Calculated properties

With r2SCAN+rVV10, we obtain for alpha-NiMoO4 (C2/m) ((001)-plane biaxial strain: +0.8%) (remark: doubtful) an electron effective mass m* of 1.90 m₀. Calculations on Al6BAs7 (R3m) with r2SCAN yield an electron effective mass m* of 0.12 m₀. With r2SCAN, we obtain for SnGe5SeTe5 (Cm) (-3% uniaxial strain along [001]) (remark: doubtful: the gap is so narrow that the bands may be inverted) an electron effective mass m* of 0.23 m₀. With optB88-vdW, we obtain for monoclinic C10H6O6 (C2/c) (under an applied pressure of 3 GPa) an electron effective mass m* of 2.41 m₀.